compound  symmetry  system  method  remark  calculated band-gap energy [eV]
Pt6Cu8SnPb  P-1  -  DFT-HSE06  -  0.00
Ni$_{2}$PdSc$_{3}$  P4/mmm, tetragonal  -  rMS-RPBEl  -  0.00
Fe4CoPdNi2  I4mm  -  PBEsol+DMFT  -  0.00
1T-NiLi$_{2}$O$_{2}$  -  (0001) facet, 14.8 Å thick  DFT-r2SCAN  doubtful: two programs disagree under PBEsol  2.09
Al$_{3}$Pt$_{2}$Ba$_{2}$  C2/m, monoclinic  -  DFT-HSE06  -  0.00
Rb2LiAlH6  Fm-3m  (110) surface, 5.6 Å film  HISS  -  3.53
W$_{4}$Ti  I4/m, tetragonal  (110) facet, 5.0 Å thick  DFT-PBEsol  -  0.00
Mn$_{3}$VTe$_{8}$  R$\bar{3}$m, rhombohedral  2D sheet, 1 layer thick  HISS  -  0.00
EuHfS3  Pnma  -  DFT-HSE06  doubtful  1.03
GaKTe$_{2}$  I$\bar{4}$2d, tetragonal  -  DFT-HSE06  -  2.13
MgTi5  P-6m2  (11-20) surface, 7.3 Å film  DFT-HSE06  -  0.00
Ti$_{3}$B$_{3}$N  Cmcm, orthorhombic  (001) facet, 4.5 Å thick  DFT-r2SCAN  -  0.00
InCu$_{2}$Ag$_{2}$  R$\bar{3}$m, rhombohedral  (11$\bar{2}$0) facet, 10.1 Å thick  DFT-HSE06  -  0.00
Ba3Se2Po  P-3m1  (10-10) surface, 4.1 Å film  HISS+SOC  -  1.94
TlNaO$_{2}$  I4$_{1}$/amd, tetragonal  (001) facet, 9.4 Å thick  r2SCAN+D3(BJ)  -  0.00
Ti2NbAl5  I4/mmm  (100) surface, 9.8 Å film  DFT-HSE06  -  0.00